Simulation summary

We ran DFT-HSE06 on the (010) surface of Sc6GeS5 in C2/m (5.5 Å film) and found that its D(E) averaged from about 0.2 eV below to about 0.2 eV above EF is 0.299 states/eV per atom.